## W (space group Pm-3n), slip by [100] on (001), interlayer distance across the slip plane: 1.26 Å
RPBE on r2SCAN geometries results
remark: not checked against measurements
unstable stacking energy, atoms relaxed only perpendicular to the fault plane: 3325 mJ/m²